Computed values

Ce-doped monoclinic ZrO₂ (P21/c) with 6.25% of cation sites substituted (clamped to the polar phase's (001) plane at -3% biaxial strain, in its own lowest orientation, one quasi-random Zr30Ce2O64 cell) was studied in PBEsol (remark: not checked against measurements; the monoclinic phase is strongly distorted), where its shortest edge of the pseudocubic cell equals 4.925 Å, its middle edge of the pseudocubic cell equals 5.115 Å and its longest edge of the pseudocubic cell equals 5.475 Å.
Within LDA, antipolar orthorhombic (Pbca) Hf0.5Zr0.5O2 with Mg on 3.12% of the cation sites and compensating vacancies on 1.56% of the O sites (clamped to the polar phase's (001) plane at +2% biaxial strain, in its own lowest orientation, one quasi-random Zr16Hf15MgO63 cell) (remark: not checked against measurements) is found to have a shortest edge of the pseudocubic cell of 4.892 Å, a middle edge of the pseudocubic cell of 5.096 Å and a longest edge of the pseudocubic cell of 5.292 Å.
Within r²SCAN+rVV10, monoclinic (P21/c) Hf0.5Zr0.5O2 with La on 12.5% of the cation sites and F on 6.25% of the anion sites (stress-free, one quasi-random Hf14Zr14La4O60F4 cell) (remark: not checked against measurements) is found to have a shortest edge of the pseudocubic cell of 5.228 Å, a middle edge of the pseudocubic cell of 5.231 Å and a longest edge of the pseudocubic cell of 5.385 Å.
antipolar o-Hf₀.₅Zr₀.₅O₂ (Pbca) with C substituted at 12.5% of the cation sites (stress-free, one quasi-random Hf14Zr14C4O64 cell) was studied in r2SCAN (remark: not checked against measurements), where its shortest edge of the pseudocubic cell equals 5.037 Å, its middle edge of the pseudocubic cell equals 5.115 Å and its longest edge of the pseudocubic cell equals 5.257 Å.